Lu3Co11B4 (P6/mmm): theory against experiment

Lattice constant a. Calculations give 4.968 Å with PBE. In the lab it is 4.982 Å (Ce3Co11B4 type, 298 K).

Lattice constant c. Calculations give 9.72 Å with PBE. Experiment gives 9.867 Å (Ce3Co11B4 type, 298 K).